Simulation summary

tetragonal Ni<sub>6</sub>MnGe in P4/mmm, No. 123, (201) surface, Ni6MnGe-terminated, with Ni6MnGe beneath; r2SCAN meta-GGA; surface energy γ 1.91 J/m2
orthorhombic GaAgS<sub>2</sub> in Pna2<sub>1</sub>, No. 33, V<sub>Ga</sub>; r²SCAN with HSE06 band edges (remark: further charges may be stable); ε(+1/+2) − E<sub>v</sub> 0.27 eV; E<sub>c</sub> − ε(+1/+2) 2.11 eV; ε(-1/+1) − E<sub>v</sub> 0.87 eV; E<sub>c</sub> − ε(-1/+1) 1.52 eV; ε(-2/-1) − E<sub>v</sub> 1.39 eV; E<sub>c</sub> − ε(-2/-1) 1.00 eV
monoclinic Pb<sub>2</sub>O<sub>3</sub> in P2<sub>1</sub>/c, No. 14, (001) surface, terminated by Pb (out of PbO), with O, O (out of PbO), Pb, O, O, Pb, PbO, O, O, PbO and Pb beneath; r2SCAN meta-GGA; surface energy γ 0.60 J/m2
orthorhombic MnBaO<sub>2</sub>Se in Cmcm, No. 63, (010) surface, Se-terminated, with Ba beneath, from the bulk band edges; HSE06 hybrid DFT; E<sub>vac</sub> − E<sub>VBM</sub> 5.80 eV
monoclinic HfO<sub>2</sub> in P2<sub>1</sub>/c, No. 14, V<sub>Hf</sub>-H<sub>i</sub> associate; r2SCAN meta-GGA (remark: the host may rearrange around v_Hf–H_i(0); the host may rearrange around v_Hf(-1)); pair binding energy (> 0 is attractive) for V<sub>Hf</sub><sup>-1</sup> + H<sub>i</sub><sup>+1</sup> → (V<sub>Hf</sub>–H<sub>i</sub>)<sup>0</sup> 1.70 eV
InP, Mg<sub>In</sub>-V<sub>P</sub> associate; HSE06 hybrid DFT; pair binding energy (> 0 is attractive) for Mg<sub>In</sub><sup>-1</sup> + V<sub>P</sub><sup>+3</sup> → (Mg<sub>In</sub>–V<sub>P</sub>)<sup>+2</sup> 1.02 eV; pair binding energy (> 0 is attractive) for Mg<sub>In</sub><sup>-1</sup> + V<sub>P</sub><sup>+1</sup> → (Mg<sub>In</sub>–V<sub>P</sub>)<sup>0</sup> 0.59 eV
hexagonal GaScZn<sub>3</sub>BaO<sub>7</sub> in P6<sub>3</sub>mc, No. 186, (10-10) surface, terminated by 2 O, with BaZnScO beneath, from the bulk band edges; r2SCAN meta-GGA; conduction band minimum below the vacuum level 2.66 eV
trigonal Al<sub>2</sub>Co<sub>2</sub>Si in P-3m1, No. 164, (0001) surface, Al-terminated, with Co beneath; r2SCAN meta-GGA; isotropic surface stress f (tensile positive) 3.0 N/m
filled skutterudite Ru<sub>4</sub>YP<sub>12</sub>, (211) surface, terminated by Ru (out of YRu<sub>2</sub>), with P beneath; r2SCAN meta-GGA; vacuum work function 4.42 eV
hexagonal PbHgSr in P6<sub>3</sub>mc, No. 186, (10-10) surface, terminated by 2 Sr, with HgPb beneath and, on the other side, HgPb-terminated, with HgPb beneath; r2SCAN meta-GGA; mean E<sub>surf</sub> 0.75 J/m2; mean direction-averaged surface stress (tensile positive) 0.3 N/m
rock salt YN, Ni<sub>Y</sub>; r²SCAN with HSE06 band edges; no. of unpaired electrons for defect charge -1 2
tetragonal NaBH<sub>4</sub> in P4<sub>2</sub>/nmc, No. 137, Ca<sub>Na</sub>; r²SCAN with HSE06 band edges; no. of unpaired electrons for defect charge +1 0.00; no. of unpaired electrons for defect charge 0 1; no. of unpaired electrons for defect charge -1 0.00
monoclinic ordered Hf<sub>0.5</sub>Zr<sub>0.5</sub>O<sub>2</sub> in Pc, No. 7, Sr<sub>Hf</sub>-W<sub>Hf</sub> associate, an ordered alloy; HSE06 hybrid DFT; metastable ε(0/+1) − E<sub>v</sub> 0.78 eV; metastable donor ionization energy (0/+1) 4.80 eV; metastable ε(-4/-3) − E<sub>v</sub> 5.22 eV; metastable E<sub>c</sub> − ε(-4/-3) 0.37 eV
rhombohedral ordered Ga<sub>0.25</sub>Al<sub>1.75</sub>O<sub>3</sub> in R-3, No. 148, (01-12) surface, terminated by a half-occupied layer of O, with 4 O and 4 Al beneath; r2SCAN meta-GGA; surface energy γ 2.25 J/m2
delafossite AgRhO2 in R-3m, (0001) surface, ending in Ag over O; r2SCAN meta-GGA; vacuum work function 4.98 eV
monoclinic Ba<sub>2</sub>HoB<sub>2</sub>O<sub>6</sub>Cl in P2<sub>1</sub>/m, No. 11, Mg<sub>Ho</sub>; HSE06 hybrid DFT (remark: further charges may be stable; 4f levels left out); acceptor ionization energy (-1/0) 0.82 eV; E<sub>c</sub> − ε(-1/0) 5.00 eV
triclinic AlInCu<sub>2</sub>Se<sub>3</sub>S in P1, No. 1, (01-1) surface, Se-terminated, with Al beneath, from the bulk band edges; r2SCAN meta-GGA; conduction band minimum below the vacuum level 4.41 eV
triclinic C<sub>16</sub>H<sub>10</sub>Cl<sub>4</sub>O<sub>6</sub>Zn in P-1, No. 2, self-localized hole; r²SCAN+rVV10; energy gain of the trapped state over the delocalized state 0.21 eV; height of the level above the top of the valence band 0.52 eV; distortion energy E<sub>dist</sub> 0.31 eV; hopping activation energy E<sub>a</sub> 0.21 eV
MgGaVO₄ in Imma, (110) surface, top layer half a layer of Ga, then MgVO₄, from the bulk band edges; r²SCAN+U; E<sub>vac</sub> − E<sub>VBM</sub> 5.19 eV
KGdS2 in R-3m, (10-11) surface, ending in half a plane of K over S, from the bulk band edges; HSE06 hybrid DFT; conduction band minimum below the vacuum level 1.88 eV
SrPt2ZnAl in I-4m2, neutral Pt vacancy, Pt-rich; r2SCAN meta-GGA; formation enthalpy 2.35 eV
HfZr2Si2 in P4/mbm, (110) surface, ending in half a plane of Hf over Zr; r2SCAN meta-GGA; vacuum work function 3.42 eV
thiospinel Rh<sub>2</sub>FeS<sub>4</sub>, (100) surface, terminated by 2 S, with 2 Rh beneath, from the bulk band edges; r2SCAN meta-GGA; conduction band minimum below the vacuum level 5.37 eV
HfSiO4 in I41/amd, B on Si's site next to La on Hf's site; r2SCAN meta-GGA; pair binding energy (> 0 is attractive) for B<sub>Si</sub><sup>+1</sup> + La<sub>Hf</sub><sup>-1</sup> → (B<sub>Si</sub>–La<sub>Hf</sub>)<sup>0</sup> 1.16 eV; pair binding energy (> 0 is attractive) for B<sub>Si</sub><sup>0</sup> + La<sub>Hf</sub><sup>-1</sup> → (B<sub>Si</sub>–La<sub>Hf</sub>)<sup>-1</sup> 0.51 eV; pair binding energy (> 0 is attractive) for B<sub>Si</sub><sup>-1</sup> + La<sub>Hf</sub><sup>-1</sup> → (B<sub>Si</sub>–La<sub>Hf</sub>)<sup>-2</sup> -0.06 eV